With harmonic transition-state theory on r2SCAN+rVV10//rev-vdW-DF2, we obtain for the decomposition of adsorbed SiCl₂N(C(CH₃)(NCH₃))(CH₃) to adsorbed N,N'-dimethylacetamidinate and adsorbed SiCl₂ over Si-terminated CoSi₂(111) (Me-amd: N,N'-dimethylacetamidinate) (remark: the same calculation in rev-vdW-DF2 missed its lab check on barriers) a log10 k_fwd (s⁻¹) at 200 °C of 5.0, a log10 k_fwd (s⁻¹) at 300 °C of 6.3, a log10 k_fwd (s⁻¹) at 400 °C of 7.2 and a log10(k_rev/s⁻¹) at 300 °C, per site at unit coverages of 7.5.

Calculations on the aqueous equilibrium [TaF(OH)5]⁻ + HF ⇌ [TaF2(OH)4]⁻ + H2O with ωB97M-V/SMD//B3LYP-D4 with 12 explicit outer waters (remark: not checked against measurements, and ωB97M-V/SMD's mean absolute error on binding constants is 1.8 log units) yield a log K at 25 °C of 6.6 and a ΔG°_rxn(25 °C) of -37.8 kJ/mol.

With r2SCAN+rVV10 + transition-state theory with a kT/h prefactor, we obtain for V_O near the SiO₂/Si(001) interface (0.0 Å into the Si from interface 1, total charge 0, reaction: Si-Si + H2 → Si-H + H-Si) (remark: one path at one site in one model; the products have a lower arrangement; not checked against measurements) a log10 k_r (s⁻¹, ZPE-corrected, T = 125 °C) of -5.8 and a log10 k_r (s⁻¹, ZPE-corrected, T = 400 °C) of 2.1.

With one-shot HSE06 on r2SCAN+rVV10 orbitals and geometries, we obtain for a freestanding (1̄01)-oriented monoclinic HfO₂ (P21/c) thin film with a thickness of 16 cation layers (before adsorption) (remark: not checked against measurements; the k-mesh can miss a band edge) an E_vac − E_CBM(bulk) averaged over both faces of 1.96 eV.

Calculations on NaCl-type zirconium monophosphide with DFT (r2SCAN) (remark: not checked against measurements) yield a λ_ep of 0.782, an electron–phonon transport coupling parameter of 1.17 and an ω_ln (log-averaged phonon frequency) of 16.1 meV.

With DFT (r2SCAN), we obtain for N on O's site in amorphous In-Ga-Zn oxide (In:Ga:Zn = 3:2:1) (at an O site originally bonded to Ga at 1.87 Å, Zn at 2.04 Å, Zn at 2.09 Å, In at 2.10 Å) (remark: a learned potential made the glass; not checked against measurements, and a related check on crystals missed; one site in one model) an O vacancy filling energy relative to ½N₂ (q = 0 empty, q = -1 filled, E_F at the CBM, negative if exothermic) of 0.15 eV and an O vacancy filling energy relative to ½N₂ (q = +2 empty, q = -1 filled, E_F at the CBM, negative if exothermic) of 0.56 eV.

With DFT (r2SCAN), we obtain for an O atom (neighbours Ga at 1.83 Å (which has 4 O), Zn at 1.90 Å (4 O), Ga at 1.96 Å (3 O); 2.8 Å from the defect) at interstitial H (charge -1; as H on metal; nearest metals Ga at 1.5 Å, Ga at 3.6 Å, Ga at 3.6 Å and Zn at 3.9 Å) in low-density amorphous InGaZnO₄ (4.75 g/cm³) (remark: such values missed their lab check; a learned potential made the glass; usually not the lowest form at this charge) a ¹⁷O QCC (C_Q) of 5.75 MHz and a quadrupolar asymmetry of 0.45.

Calculations on Si-terminated fluorite NiSi2(100) with a flat, clean surface (primitive surface unit cell) with DFT (r2SCAN) yield a relative change of the spacing between the first and second atomic layers on relaxation of 11.2 %.